Task: estimate the DFT (PBEsol) result for MgSnTe2 [R-3m, #166] (at 2 GPa) (remark: without LO-TO splitting).
Answer: top optical phonon 256 cm⁻¹

Task: estimate the rVV10 result for BiSbSeTe2 [P2/m] (+0.75% uniaxial strain along [010]) (remark: without LO-TO splitting).
Answer: top optical phonon 156 cm⁻¹

Task: estimate the DFT (r2SCAN) result for YAlO3 [P21/m] (remark: without LO-TO splitting).
Answer: top optical phonon 788 cm⁻¹

Task: estimate the DFT (r2SCAN) result for SiGe4C [P3m1, #156] (+2.25% uniaxial strain along [1-100], other dimensions held) (remark: without LO-TO splitting).
Answer: top optical phonon 640 cm⁻¹

Task: estimate the MACE-MPA-0 (machine-learned potential) result for Sc3Pd2Ni [P4/mmm, #123] (-3% uniaxial strain along [110], other dimensions held) (remark: without LO-TO splitting).
Answer: top optical phonon 223 cm⁻¹

Q: What does r2SCAN+D3(BJ) give for β-gallium(II) sulfide [P63/mmc, #194] (+1.5% uniaxial strain along [0001]) (remark: without LO-TO splitting)?
A: The top optical phonon is 367 cm⁻¹.
Experimentally, unstrained GaS (β, P63/mmc) has a highest zone-centre phonon of 359.9 cm⁻¹ (298 K, A1g mode, Raman).

Task: estimate the HISS result for VFe4AlSi2 [R-3m, #166] (-2.25% biaxial strain in the (10-10) plane) (remark: without LO-TO splitting).
Answer: top optical phonon 456 cm⁻¹

Q: What does PET-OMAD-S (machine-learned potential) give for Mg6Tl2N [Fm-3m, #225] (remark: without LO-TO splitting)?
A: The top optical phonon is 429 cm⁻¹.

Task: estimate the PET-MAD-S 1.6 (machine-learned potential) result for ZrAl3-type Pd3In (+2% biaxial strain in the (100) plane) (remark: without LO-TO splitting).
Answer: top optical phonon 188 cm⁻¹

Q: What does MACE-MPA-0 (machine-learned potential) give for BaPdSnSi2 [I4mm, #107] (+3% shear strain between [001] and [110]) (remark: without LO-TO splitting)?
A: The top optical phonon is 261 cm⁻¹.

Task: estimate the PET-OMat-S (machine-learned potential) result for In2Ga2AlAs5 [I-4m2] (+1.6% biaxial strain in the (001) plane, other dimensions held) (remark: without LO-TO splitting).
Answer: top optical phonon 335 cm⁻¹

Task: estimate the DFT (PBEsol) result for CsHHfF6 [P1, #1] (on the lattice of TlHHfF6) (remark: without LO-TO splitting).
Answer: top optical phonon 1649 cm⁻¹

Q: What does PET-OMAD-S (machine-learned potential) give for In4NAs3 [Amm2, #38] (remark: without LO-TO splitting)?
A: The top optical phonon is 433 cm⁻¹.

Q: What does DFT (PBEsol) give for B4PAs2Sb [Pmm2] (-0.5% biaxial strain in the (100) plane) (remark: without LO-TO splitting)?
A: The top optical phonon is 729 cm⁻¹.

Task: estimate the DFT (r2SCAN) result for InAl3AsSb3 [Cm, #8] (+1% biaxial strain in the (001) plane) (remark: without LO-TO splitting).
Answer: top optical phonon 337 cm⁻¹

Task: estimate the DFT (r2SCAN) result for NiCuAg3 [Cm, #8] (remark: without LO-TO splitting).
Answer: top optical phonon 197 cm⁻¹

Task: estimate the DFT (PBEsol) result for Sr2CdTeO6 [Fm-3m, #225] (remark: without LO-TO splitting).
Answer: top optical phonon 770 cm⁻¹

Q: What does DFT (PBEsol) give for Pb5SnTe6 [C2/m] (+2.25% biaxial strain in the (100) plane) (remark: without LO-TO splitting)?
A: The top optical phonon is 104 cm⁻¹.

Task: estimate the DFT (PBEsol) result for Ga2AlBP4 [Amm2] (-4.5% uniaxial strain along [010], other dimensions held) (remark: without LO-TO splitting).
Answer: top optical phonon 671 cm⁻¹

Task: estimate the SevenNet-0 (machine-learned potential) result for Hf4ZnAlN2 [P-6m2, #187] (remark: without LO-TO splitting).
Answer: top optical phonon 444 cm⁻¹

Q: What does r2SCAN+D3(BJ)-ATM give for Ba3Ti2O7 [I4/mmm] (remark: without LO-TO splitting)?
A: The top optical phonon is 614 cm⁻¹.

Task: estimate the DFT (r2SCAN) result for Na3In2GaO6 [P-31m, #162] (+2% uniaxial strain along [0001]) (remark: without LO-TO splitting).
Answer: top optical phonon 524 cm⁻¹

Q: What does PET-OMAD-S (machine-learned potential) give for Al6PAs4Sb [P3m1, #156] (remark: without LO-TO splitting)?
A: The top optical phonon is 412 cm⁻¹.

Task: estimate the SevenNet-0 (machine-learned potential) result for NbAsS [Immm, #71] (+3% uniaxial strain along [001], other dimensions held) (remark: without LO-TO splitting).
Answer: top optical phonon 284 cm⁻¹